Q: What does transition-state theory on r²SCAN+rVV10 give for the reaction Hf(MeCp)2Me2 → C14H19Hf* + H* (by C-H scission; Hf(MeCp)2Me2 = dimethylbis(methylcyclopentadienyl)hafnium) at a full inhibitor layer of bis(dimethylamino)dimethylsilane (bound by SiMe2(NMe2)2 → SiC4H12N* + C2H6N*; 1.3 per nm²), less one molecule per cell, on bare W(110) (1.48 nm² cell, gas at 10 Pa) (remark: not checked against measurements; a higher saddle may lie on the way; with estimated vibrations)?
A: The activation energy for reaction out of the adsorbed state from the Arrhenius equation at 250 °C is 0.22 eV, the log10(ν / s⁻¹) of the reaction out of the adsorbed state at 250 °C is 13.1, the decadic logarithm of the rate coefficient in s⁻¹ for reaction out of the adsorbed state at 250 °C is 11.0, the common logarithm of the rate coefficient for the reverse process (per second) at 250 °C is 2.8 and the log10 of the fraction of impinging molecules that react at 250 °C is 0.0.

Task: estimate the transition-state theory on optB88-vdW//r²SCAN+rVV10 result for the reaction Ru(EtCp)2 → RuC14H17* + H* (Ru(EtCp)2 = bis(ethylcyclopentadienyl)ruthenium) at a full inhibitor layer of butanethiol (bound by BuSH → C4H9S* + H*; 0.7 per nm²) on dehydrated amorphous SiO2 with 1.4 free OH groups per nm² and strained, exposed Si atoms (at a gas pressure of 10 Pa, in a 1.45 nm² simulation cell) (remark: not checked against measurements; from a constrained structure, not a true saddle; one patch of a glass that a learned potential made; the slab has a lower form; with estimated vibrations).
Answer: activation energy for reaction out of the adsorbed state from the Arrhenius equation at 250 °C 2.03 eV, decadic logarithm of the rate coefficient in s⁻¹ for reaction out of the adsorbed state at 250 °C -8.5, common logarithm of the rate coefficient for the reverse process (per second) at 250 °C 3.7 and log10(r_fwd / s⁻¹) per site at 250 °C, reverse reaction neglected -12.7

Task: estimate the transition-state theory on rev-vdW-DF2//r²SCAN+rVV10 result for the reaction O-H* + Hf(NMe2)4 → O-Hf(NMe2)3* + HNMe2 (Hf(NMe2)4 = tetrakis(dimethylamido)hafnium) at a full inhibitor layer of 1-hexyne (bound by BuCCH + OH* → C6H9* + H2O; 5.0 per nm²), less one molecule per cell, on amorphous HfO2 with 6.7 OH per nm² (1.19 nm² cell, gas at 10 Pa) (remark: not checked against measurements; a surface atom is drawn up, over an unknown barrier; an unconfirmed saddle; one patch of a glass that a learned potential made; with estimated vibrations).
Answer: activation energy for reaction out of the adsorbed state from the Arrhenius equation at 250 °C 1.73 eV, decadic logarithm of the rate coefficient in s⁻¹ for reaction out of the adsorbed state at 250 °C -6.8, common logarithm of the rate coefficient for the reverse process (per second) at 250 °C 7.8 and log10 of the fraction of impinging molecules that react at 250 °C -20.3

Q: What does transition-state theory on optB88-vdW//r²SCAN+rVV10 give for the reaction MoCl5 → MoCl4* + Cl* at a full inhibitor layer of phenol (bound by phenol → C6H5O* + ½ H2; 5.6 per nm²), less one molecule per cell, on clean TiN(100) (at a gas pressure of 10 Pa, in a 1.78 nm² simulation cell) (remark: not checked against measurements; each molecule is taken to wait as the bound ion; from a constrained structure, not a true saddle; its electronic state is in doubt; the adsorbed precursor is ionized, so this holds only at about one per cell; the top may be a constrained point on the way into the layer; with estimated vibrations)?
A: The activation energy for reaction out of the adsorbed state from the Arrhenius equation at 400 °C is 2.12 eV and the decadic logarithm of the rate coefficient in s⁻¹ for reaction out of the adsorbed state at 400 °C is -4.7.

Task: estimate the transition-state theory on r²SCAN+rVV10 result for the reaction Si(OH)(OtBu)3 → C12H27O4Si* + H* (by O-H scission; Si(OH)(OtBu)3 = tris(tert-butoxy)(hydroxy)silane) at a full inhibitor layer of butanethiol (bound by BuSH → C4H9S* + ½ H2; 5.7 per nm²) on clean Ru(0001) (at a gas pressure of 10 Pa, in a 1.57 nm² simulation cell) (remark: not checked against measurements; a surface atom is drawn up, over an unknown barrier; from a constrained structure, not a true saddle; with estimated vibrations).
Answer: activation energy for reaction out of the adsorbed state from the Arrhenius equation at 250 °C 7.35 eV, log10(ν / s⁻¹) of the reaction out of the adsorbed state at 250 °C 13.5, decadic logarithm of the rate coefficient in s⁻¹ for reaction out of the adsorbed state at 250 °C -57.3 and log10 of the fraction of impinging molecules that react at 250 °C -70.9